DFT results

| formula | space group | theory | bulk modulus B [GPa] |
|---|---|---|---|
| BaMoF6 | P-1 | r2SCAN | 42 |